Calculated properties

(10-10)-oriented NaPRb2 surface (P63/mmc, no. 194), slab thickness = 4.6 Å by r²SCAN+SOC → ionization energy 1.58 eV
CsLiI2 (P4/nmm), (100) surface, 11.0 Å film by PBEsol → ionization energy 5.85 eV
MgAgP (F-43m), (110) surface, 6.4 Å film by HSE06 → ionization energy 4.55 eV
(010)-oriented BaBiCuSe3 surface (P21/m, no. 11), slab thickness = 8.3 Å by r²SCAN+SOC → ionization energy 4.41 eV
(11-20)-oriented CuScSe2 surface (P3m1, no. 156), slab thickness = 7.8 Å by HSE06 → ionization energy 5.72 eV
(100)-oriented Al4As3GaP2 surface (Imm2, no. 44), slab thickness = 7.9 Å by r2SCAN → ionization energy 5.65 eV
(11-20)-oriented BaSb2Zn2 surface (P-3m1, no. 164), slab thickness = 4.5 Å by PBEsol → ionization energy 3.87 eV
(010)-oriented SSe2Y2 surface (Immm, no. 71), slab thickness = 5.6 Å by mBEEF → ionization energy 6.12 eV
Bi2F8Ni, 2D form by HSE06 → ionization energy 9.18 eV
(100)-oriented FrLiPo surface (P4/nmm, no. 129), slab thickness = 15.4 Å by optB86b-vdW → ionization energy 3.82 eV
PtSe6Sn2 (P-31m, no. 162), 2D form, number of layers: 4 by r²SCAN+rVV10 → ionization energy 6.12 eV
In2Te5 (C2/m, no. 12), 2D form, number of layers: 2 by HSE06+D3 → ionization energy 5.33 eV